RPBE run on Ir(111) with adsorbed H₂O₂ and no other surface species or termination layer, molecular adsorption, coverage 0.98 nm⁻² (remark: at best metastable, as a reacted form is lower in r2SCAN+rVV10) finished: shortest O-Ir bond length between adsorbate and surface = 2.40 angstrom